DFT results

orthorhombic potassium stannate [Pnma, orthorhombic], gap: HSE06, wavelength: 589, thickness: 500
functional: r²SCAN with independent particles and HSE06's gap
polarization-dependent absorption edge shift: 0.42 eV
optical absorption coefficient α at 589 nm: 0.00 per μm
theoretical maximum solar cell efficiency for a film 500 nm thick: 0.0 %
ion-clamped dielectric constant within the independent-particle approximation (IPA): 2.91
Abbe's number: 31.1